Simulation summary

formula  symmetry  method  remark  result
ScTi2Pt2In3  Amm2  r2SCAN meta-GGA  -  states at the Fermi level 0.47 per eV per atom
RuAl3  P4_2/mnm  r2SCAN meta-GGA  -  hole mass (in the ab plane) 0.92 m_e; hole mass (along c) 0.28 m_e
La2Zn4GeSi3  P-4m2  r2SCAN meta-GGA  metallic, and in good metals electrons carry most of the heat  bulk over shear modulus 2.01; longitudinal sound speed 4.80 km/s; transverse sound speed 2.62 km/s; mean sound speed 2.93 km/s; Debye temperature 326 K; minimum lattice thermal conductivity 0.78 W/(m K)
Sr3Co2O7  I4/mmm  r2SCAN+U  -  magnetisation 0.47 T; spin polarisation at Fermi level 99 %
Li4MnNp3Se8  R-3m  r2SCAN meta-GGA  -  electrons per atom (filled shells, Mn 3d) 5.3; band centre from the Fermi level (filled shells, Mn 3d) -3.23 eV; electrons per atom (filled shells, Np 6d) 2.1; electrons per atom (filled shells, Np 5f) 4.1; band centre from the Fermi level (filled shells, Np 5f) -0.86 eV; electrons per atom (filled shells, Se 4p) 4.7
AgScP2O7  P21/c  r2SCAN shifted to the HSE06 gap  -  refractive index at 589 nm (perpendicular to the bc plane) 1.71; refractive index at 589 nm (along b) 1.73; refractive index at 589 nm (along c) 1.73
Nb2RhIr5  Pbam  r2SCAN meta-GGA  -  states at the Fermi level 0.33 per eV per atom
TiIrCuZn  F-43m  r2SCAN meta-GGA  -  interband ε2 (0.5 eV) 49; interband ε2 (0.75 eV) 31; interband ε2 (1 eV) 27; interband ε2 (1.25 eV) 10; interband ε2 (1.5 eV) 17; interband ε2 (2 eV) 24